Task: estimate the DFT-PBEsol result for Ni₄Al₃ (space group I4/mmm, tetragonal).
Answer: density of states within about 0.2 eV of the Fermi energy 0.617 states/eV per atom

Task: estimate the SOGGA result for LaLu₂Co₂B₂O₃ (space group I4/mmm, tetragonal).
Answer: density of states within about 0.2 eV of the Fermi energy 0.291 states/eV per atom

Task: estimate the DFT-PBEsol result for NaLaTa₂O₆ (space group Fm3̄m, cubic).
Answer: density of states within about 0.2 eV of the Fermi energy 0.284 states/eV per atom, Hill-averaged shear modulus GH 73.38 GPa, Young's modulus (Voigt–Reuss–Hill average) 197.2 GPa, elastic constant C11 423.5 GPa, elastic constant C12 104.5 GPa and elastic constant C44 41.01 GPa

Task: estimate the DFT-r2SCAN result for Ag₅Cu₃ (space group P4/mmm, tetragonal).
Answer: density of states within about 0.2 eV of the Fermi energy 0.264 states/eV per atom

Task: estimate the r2SCAN+SOC result for Ta₃Nb₃Pt₂ (space group Pmm2, orthorhombic).
Answer: density of states within about 0.2 eV of the Fermi energy 1.083 states/eV per atom

Task: estimate the PBEsol+SOC result for YFe₂Ge₂ (space group I4/mmm, tetragonal) ((001) plane strained biaxially by +0.75%).
Answer: density of states within about 0.2 eV of the Fermi energy 0.969 states/eV per atom, highest spin moment of any atom 0.422 μB and magnitude of the largest atomic orbital magnetic moment 0.012 μB

Q: What does HSEsol give for Pt2FePd (space group Imm2) (on the lattice of Pt2FeCo)?
A: The density of states within about 0.2 eV of the Fermi energy is 0.360 states/eV per atom, the degree of spin polarisation around EF is -29.66 % and the highest spin moment of any atom is 3.615 μB.

Q: What does optB88-vdW give for RuB (space group P6̄m2, hexagonal) (uniaxial [112̄0] strain of +0.8%)?
A: The density of states within about 0.2 eV of the Fermi energy is 0.298 states/eV per atom, the average vF is 6.296 10⁵ m/s, the strain energy is 0.844 meV/atom and the uniaxial tensile stress (negative in compression) is 3.247 GPa.